First-principles data

formula & space group & system & theory & remark & cleavage energy Ecl [J/m²] \\
\hline
ZrTiN2Cl2 & P2/m & nanosheet, 2-layer-thick film & r2SCAN meta-GGA & doubtful: it includes the strain energy of another functional's geometry & 0.02 \\
WSSe & P-3m1 & nanosheet, layer count 1 & DFT-LDA & - & 0.21 \\
WSeTe & P63mc & nanosheet, 2-layer-thick film & PET-MAD-S 1.6+D3(BJ) (machine-learned potential) & - & 0.46 \\
PdPtSTe & R3m & sheet, 3 layers & r2SCAN+D3(BJ) & - & 0.80 \\
SiV2MoO10 & P-4 & sheet, 1 layer & vdW-DF-C09 & - & 0.79 \\
Hf2SSe2Te & Pm & nanosheet, layer count 1 & PBE+D3(BJ) & - & 0.40 \\
NbSeTe & P63mc & nanosheet, 3-layer-thick film & rev-vdW-DF2 & - & 0.42 \\
CdCl2 & R-3m & nanosheet, 2-layer-thick film & r2SCAN+D4 & - & 0.16 \\